DFT results

- MnAlSi [I4mm]: r²SCAN bulk modulus B 188 GPa